{"formula": "AsCa4Cd4Cl4P3", "sg": "P-6m2", "xc": "DFT-PBE", "energy of mixing from CdCaAsCl and CdCaPCl in the P-6m2 structure [meV/atom]": 0.010}